Formula & Symmetry & Method & Rigidity modulus [GPa] & Young's modulus E [GPa] \\
\hline
ZrTi2N3 & Fddd & DFT-r2SCAN & 172 & 425 \\
Ca7Y5Os4O24 (calcium yttrium osmium oxide) & P1 & DFT-r2SCAN & 73 & 189 \\
CsAgHfSe3 (cesium silver hafnium selenide) & Cmcm & r2SCAN+rVV10 & 24 & 58 \\
Pt19Ag6Au5B4 & P1 & DFT-r2SCAN & 36 & 102 \\